Calculated properties

Compound; Method; Shortest adsorbate-to-substrate O–Ir bond distance [Å]; Shortest adsorbate-to-substrate C–Ir bond distance [Å]; O-C bond length of the adsorbed species [Å]; Maximum C–C bond distance in the adsorbate [Å]
cyclo[CCCHCH(O)CHCH]* on Ir(100); rev-vdW-DF2; 2.01; 2.02; 1.43; 1.54